Computed values

Ag atom inserted into amorphous HfO<sub>2</sub>, q = +1, mean over supercells by RPA on r2SCAN's orbitals (remark: not checked against measurements; a learned potential made the glass; a lower path may be missing; the glass settles at the lowest site, which raises the barrier; from 1 of 4 cells) → r2SCAN-referenced change in the barrier to diffuse 10 Å away from the lowest site 0.18 eV